First-principles data

At the HSE06 level, Sr4CaCdAl14 (I-42m) (remark: doubtful: it includes the strain energy of another functional's geometry) shows an energy of mixing from Sr2CaAl7 and Sr2CdAl7 in the P-4m2 structure of 10.26 meV/atom.